Simulation summary

We ran r²SCAN+rVV10 on the reaction Hf(NEtMe)4 → HfC12H32N4(H)* (in which the surface's O-H bond parts, with what it took from the surface in brackets; Hf(NEtMe)4 = tetrakis(ethylmethylamido)hafnium) at a full inhibitor layer of acetylacetone (enol) (bound by Hacac + OH* → C5H7O2* + H2O; 3.3 per nm²) on amorphous HfO$_{2}$ with 6.7 OH/nm² (1.19 nm² cell) (remark: one patch of a glass that a learned potential made) and found that its q$_{B}$(reacting O, TS) from Bader charge analysis is -1.32 e, its q$_{B}$(reacting H, TS) from Bader charge analysis is 0.55 e, its q$_{B}$(reacting Hf, TS) from Bader charge analysis is 2.42 e and its q$_{B}$(reacting N, TS) from Bader charge analysis is -1.22 e.

When the reaction Ru(chd)(CO)3 → Ru(chd)(CO)2* + CO (Ru(chd)(CO)3 = tricarbonyl(1,3-cyclohexadiene)ruthenium) at a full inhibitor layer of (dimethylamino)trimethylsilane (bound by SiMe3(NMe2) + H* → SiC3H9* + C2H7N; 2.8 per nm²), less one molecule per cell, on amorphous SiO2 with 4.1 OH per nm² (1.45 nm² cell) is calculated with r²SCAN+rVV10 (remark: one patch of a glass that a learned potential made; the slab has a lower form), the q$_{B}$(reacting O, TS) from Bader charge analysis is -1.67 e, the q$_{B}$(reacting Ru, TS) from Bader charge analysis is 0.79 e and the q$_{B}$(reacting C, TS) from Bader charge analysis is 1.17 e.

We ran r²SCAN+rVV10 on the reaction EtSH → SEt* + H* (by S-H scission; EtSH = ethanethiol) on amorphous Al2O3 with 7.2 OH per nm² (1.11 nm² cell) (remark: one patch of a glass that a learned potential made; the slab has a lower form) and found that its q$_{B}$(reacting O, TS) from Bader charge analysis is -1.60 e, its q$_{B}$(reacting Al, TS) from Bader charge analysis is 2.57 e, its q$_{B}$(reacting S, TS) from Bader charge analysis is -0.65 e and its q$_{B}$(reacting H, TS) from Bader charge analysis is 0.47 e.

When the reaction O-[C4H12NSi]* + TiCl4 → O-TiCl3* + [C4H12NSi]Cl* at a full inhibitor layer of bis(dimethylamino)dimethylsilane (bound by SiMe2(NMe2)2 + H* → SiC4H12N* + C2H7N; 2.0 per nm²), less one molecule per cell, on amorphous TiO$_{2}$ with 4.1 OH/nm² (1.46 nm² cell) is calculated with r²SCAN+rVV10 (remark: one patch of a glass that a learned potential made), the q$_{B}$(reacting O, TS) from Bader charge analysis is -1.28 e, the q$_{B}$(reacting Si, TS) from Bader charge analysis is 2.98 e, the q$_{B}$(reacting Ti, TS) from Bader charge analysis is 2.12 e and the q$_{B}$(reacting Cl, TS) from Bader charge analysis is -0.70 e.